Calculated properties

## atomic H adsorbed on Ru(10-15) precovered with 13.3 O per nm², 1.35 nm² cell
rev-vdW-DF2 results
remark: the layer rearranges into a higher form than its reference, and a lower one may exist; the search may have missed a lower arrangement of the layer
shortest H–Ru bond length between adsorbate and surface: 1.74 Å